Calculated properties

When boron nitride (space group No. 187) (under biaxial strain of -1% in the (0001) plane) is calculated with rev-vdW-DF2 (remark: doubtful), the c lattice constant is 6.520 Å. Experimentally, unstrained BN (α, hexagonal, P-6m2) has a = 2.504, c = 6.661 Å.